MnY4OSe6 (space group P63mc)
functional: r²SCAN and PBEsol+U
remark: signs depend on the cell's orientation
piezoelectric polarisation per unit strain, e15: -0.51 C m⁻²
piezoelectric polarisation per unit strain, e31: -0.07 C m⁻²
piezoelectric polarisation per unit strain, e33: -0.17 C m⁻²

InMg2AgS4 (space group I-42m)
functional: r2SCAN meta-GGA
remark: signs depend on the cell's orientation
piezoelectric polarisation per unit strain, e14: -0.27 C m⁻²
piezoelectric polarisation per unit strain, e36: -0.30 C m⁻²

SbB2O4F (space group P32)
functional: r2SCAN meta-GGA
remark: signs depend on the cell's orientation
piezoelectric polarisation per unit strain, e11: -0.24 C m⁻²
piezoelectric polarisation per unit strain, e14: -0.12 C m⁻²
piezoelectric polarisation per unit strain, e15: 0.74 C m⁻²
piezoelectric polarisation per unit strain, e22: -0.37 C m⁻²
piezoelectric polarisation per unit strain, e31: 0.48 C m⁻²
piezoelectric polarisation per unit strain, e33: 1.03 C m⁻²

Sr3GeSe4 (space group Pmm2)
functional: r²SCAN+rVV10 and r²SCAN
remark: signs depend on the cell's orientation
piezoelectric polarisation per unit strain, e15: 1.02 C m⁻²
piezoelectric polarisation per unit strain, e24: 0.88 C m⁻²
piezoelectric polarisation per unit strain, e31: -0.05 C m⁻²
piezoelectric polarisation per unit strain, e32: 0.00 C m⁻²
piezoelectric polarisation per unit strain, e33: 0.20 C m⁻²

Ga2ZnTe2S2 (space group P1)
functional: r²SCAN+rVV10 and r²SCAN
remark: signs depend on the cell's orientation
piezoelectric polarisation per unit strain, e11: 0.08 C m⁻²
piezoelectric polarisation per unit strain, e12: 0.03 C m⁻²
piezoelectric polarisation per unit strain, e13: 0.04 C m⁻²
piezoelectric polarisation per unit strain, e14: -0.03 C m⁻²
piezoelectric polarisation per unit strain, e15: 0.03 C m⁻²
piezoelectric polarisation per unit strain, e16: -0.02 C m⁻²

Sn2Cd2AsP3 (space group C2)
functional: r²SCAN+rVV10 and r²SCAN
remark: signs depend on the cell's orientation
piezoelectric polarisation per unit strain, e34: -0.06 C m⁻²
piezoelectric polarisation per unit strain, e36: -0.07 C m⁻²

Ca2GeSiN4 (space group I-4)
functional: r2SCAN meta-GGA
remark: signs depend on the cell's orientation
piezoelectric polarisation per unit strain, e14: 0.55 C m⁻²
piezoelectric polarisation per unit strain, e15: 0.09 C m⁻²
piezoelectric polarisation per unit strain, e31: 0.13 C m⁻²
piezoelectric polarisation per unit strain, e36: 3.04 C m⁻²

AlInCa2S5 (space group Cmc21)
functional: r2SCAN meta-GGA
remark: signs depend on the cell's orientation
piezoelectric polarisation per unit strain, e15: 0.20 C m⁻²
piezoelectric polarisation per unit strain, e24: 0.36 C m⁻²
piezoelectric polarisation per unit strain, e31: 0.26 C m⁻²
piezoelectric polarisation per unit strain, e32: 0.69 C m⁻²
piezoelectric polarisation per unit strain, e33: 0.66 C m⁻²

Al4Sb3As (space group P-43m)
functional: r²SCAN+rVV10 and r²SCAN
remark: signs depend on the cell's orientation
piezoelectric polarisation per unit strain, e14: 0.09 C m⁻²

GaScBa2S5 (space group Cmc21)
functional: r²SCAN+rVV10 and r²SCAN
remark: signs depend on the cell's orientation
piezoelectric polarisation per unit strain, e15: 0.05 C m⁻²
piezoelectric polarisation per unit strain, e24: -0.04 C m⁻²
piezoelectric polarisation per unit strain, e31: -0.02 C m⁻²
piezoelectric polarisation per unit strain, e32: 0.29 C m⁻²
piezoelectric polarisation per unit strain, e33: -0.12 C m⁻²

AlGaZnTe3Se (space group P1)
functional: r²SCAN+rVV10 and r²SCAN
remark: signs depend on the cell's orientation
piezoelectric polarisation per unit strain, e31: -0.01 C m⁻²
piezoelectric polarisation per unit strain, e32: 0.01 C m⁻²
piezoelectric polarisation per unit strain, e33: -0.02 C m⁻²
piezoelectric polarisation per unit strain, e34: 0.01 C m⁻²
piezoelectric polarisation per unit strain, e35: 0.00 C m⁻²
piezoelectric polarisation per unit strain, e36: -0.06 C m⁻²

SnB2O3F2 (space group P31m)
functional: r2SCAN meta-GGA
remark: signs depend on the cell's orientation
piezoelectric polarisation per unit strain, e11: -0.08 C m⁻²
piezoelectric polarisation per unit strain, e15: 0.69 C m⁻²
piezoelectric polarisation per unit strain, e31: 0.86 C m⁻²
piezoelectric polarisation per unit strain, e33: 1.29 C m⁻²

GaNiLa3S7 (space group P63)
functional: r²SCAN and HSE06
remark: signs depend on the cell's orientation
piezoelectric polarisation per unit strain, e14: -0.07 C m⁻²
piezoelectric polarisation per unit strain, e15: 0.09 C m⁻²
piezoelectric polarisation per unit strain, e31: 0.19 C m⁻²
piezoelectric polarisation per unit strain, e33: -1.59 C m⁻²

half-Heusler SnAuY
functional: r2SCAN meta-GGA
remark: signs depend on the cell's orientation
piezoelectric polarisation per unit strain, e14: 0.39 C m⁻²

In2Li2SiS6 (space group Cc)
functional: r2SCAN meta-GGA
remark: signs depend on the cell's orientation
piezoelectric polarisation per unit strain, e31: 0.05 C m⁻²
piezoelectric polarisation per unit strain, e32: 0.08 C m⁻²
piezoelectric polarisation per unit strain, e33: -0.23 C m⁻²
piezoelectric polarisation per unit strain, e35: -0.06 C m⁻²

SnMnTl2Te4 (space group I-42m)
functional: r²SCAN+rVV10 and PBEsol+U
remark: signs depend on the cell's orientation
piezoelectric polarisation per unit strain, e14: 0.07 C m⁻²
piezoelectric polarisation per unit strain, e36: 0.04 C m⁻²

NbCu2KSe4 (space group Ama2)
functional: r²SCAN+rVV10 and r²SCAN
remark: signs depend on the cell's orientation
piezoelectric polarisation per unit strain, e15: 0.30 C m⁻²
piezoelectric polarisation per unit strain, e24: 0.06 C m⁻²
piezoelectric polarisation per unit strain, e31: 0.03 C m⁻²
piezoelectric polarisation per unit strain, e32: 0.03 C m⁻²
piezoelectric polarisation per unit strain, e33: 0.12 C m⁻²

CeKSiS4 (space group P21)
functional: r²SCAN+rVV10 and HSE06
remark: signs depend on the cell's orientation
piezoelectric polarisation per unit strain, e14: -0.02 C m⁻²
piezoelectric polarisation per unit strain, e16: -0.06 C m⁻²
piezoelectric polarisation per unit strain, e21: 0.30 C m⁻²
piezoelectric polarisation per unit strain, e22: 0.91 C m⁻²
piezoelectric polarisation per unit strain, e23: -0.07 C m⁻²
piezoelectric polarisation per unit strain, e25: -0.02 C m⁻²

K3VO10S2 (space group P21)
functional: r2SCAN meta-GGA
remark: signs depend on the cell's orientation
piezoelectric polarisation per unit strain, e14: -0.09 C m⁻²
piezoelectric polarisation per unit strain, e16: -0.12 C m⁻²
piezoelectric polarisation per unit strain, e21: -0.05 C m⁻²
piezoelectric polarisation per unit strain, e22: -0.15 C m⁻²
piezoelectric polarisation per unit strain, e23: -0.08 C m⁻²
piezoelectric polarisation per unit strain, e25: 0.01 C m⁻²

Rb3VO8C (space group Cm)
functional: r2SCAN meta-GGA
remark: signs depend on the cell's orientation
piezoelectric polarisation per unit strain, e31: 0.06 C m⁻²
piezoelectric polarisation per unit strain, e32: -0.08 C m⁻²
piezoelectric polarisation per unit strain, e33: 0.10 C m⁻²
piezoelectric polarisation per unit strain, e35: 0.06 C m⁻²

SnAg2SrS4 (space group I222)
functional: r2SCAN meta-GGA
remark: signs depend on the cell's orientation
piezoelectric polarisation per unit strain, e14: -0.14 C m⁻²
piezoelectric polarisation per unit strain, e25: -0.05 C m⁻²
piezoelectric polarisation per unit strain, e36: 0.00 C m⁻²

FeMg2TeO6 (space group P1)
functional: r²SCAN+U and HSE06
remark: signs depend on the cell's orientation
piezoelectric polarisation per unit strain, e11: -0.22 C m⁻²
piezoelectric polarisation per unit strain, e12: 0.21 C m⁻²
piezoelectric polarisation per unit strain, e13: -0.02 C m⁻²
piezoelectric polarisation per unit strain, e14: 0.19 C m⁻²
piezoelectric polarisation per unit strain, e15: -0.17 C m⁻²
piezoelectric polarisation per unit strain, e16: 0.19 C m⁻²

TeSe2 (space group P21)
functional: r²SCAN+rVV10 and r²SCAN
remark: signs depend on the cell's orientation
piezoelectric polarisation per unit strain, e34: -0.12 C m⁻²
piezoelectric polarisation per unit strain, e36: 0.17 C m⁻²

BiAuSrBa (space group F-43m)
functional: r²SCAN+rVV10 and r²SCAN
remark: signs depend on the cell's orientation
piezoelectric polarisation per unit strain, e14: 0.15 C m⁻²